First-principles data

When AlHg2CuTe4 in Pmn21 is calculated with r2SCAN+rVV10, the net magnetization is 0.00 Bohr magnetons per atom.
We ran r2SCAN meta-GGA on VTi2C3 in Immm and found that its density is 5.22 g/cm3, its energy above the convex hull of competing phases is 22 meV per atom, its cohesive energy Ec is 6.98 eV atom⁻¹ and its Fermi-level density of states is 0.34 per eV per atom.
We ran r2SCAN meta-GGA on Ag2SrLi2 in I4/mmm and found that its shear modulus is 12 GPa and its Young's modulus of elasticity is 31 GPa.
We ran r2SCAN meta-GGA on the (001) surface plane of MoVB2 in Amm2 and found that its surface energy per unit area is 3.58 J/m2.